First-principles data

1. melt-quenched amorphous InGaZnO$_{4}$ (quench rate 3 K/ps), O atom (bonded to 2 In and 1 Ga; 3.66 Å from the defect) at an O vacancy holding two H (charge +2; as one H on metal and a hydroxyl; the missing O was bonded to 2 In and 1 Zn; nearest metals In at 2.1 Å, Zn at 2.1 Å, In at 2.2 Å, Ga at 2.9 Å and Zn at 3.4 Å): r²SCAN (remark: not checked against measurements; a learned potential made the glass; without the cell's charged background, about 0.2 eV higher per unit of positive charge; with the core hole its sign may differ) initial-state contribution to the O 1s binding energy shift from the average over O atoms in the defect-free film 0.03 eV, initial-state oxygen 1s core-electron binding energy minus that of the same atom without the defect 0.21 eV
2. α-cristobalite SiO2(101) with 4.9 single silanols per nm², etch step (*O)Si(OH)3 + H2O(g) + NH3(g) → *OH + NH3(g) + Si(OH)4(g) (H2O breaking the last Si-O back bond, with NH3 as the proton's relay; once the site has reacted with 2 H2O), 1.63 nm² cell: HSE06-D3(BJ)//r2SCAN+rVV10 (remark: not checked against measurements) pre-reaction coadsorption energy of the two molecules (negative values indicate binding) -1.29 eV, reaction energy from separated reactants to separated products 0.72 eV, ΔE (separated reactants → adsorbed products) -0.90 eV, ΔE$_{des}$ for removal of both gas-phase products 1.61 eV